Computed values

Crystal  Space group  Functional  Energy of mixing from As2SSeBr2 and As2SSeCl2 in the P21/m structure [meV/atom]
ordered As$_{2}$SSeBr$_{1.5}$Cl$_{0.5}$  Pm  PBE+D3(BJ)  0.393